[DFT-r2SCAN] w-AlN, Si_i, q = +4: distance from Si to N (the nearest N) = 1.68 Å, distance from Si to N (the 2nd to 3rd nearest N) = 1.79 Å, distance from Si to N (the 4th nearest N) = 1.87 Å, distance from Si to Al (the nearest Al) = 2.34 Å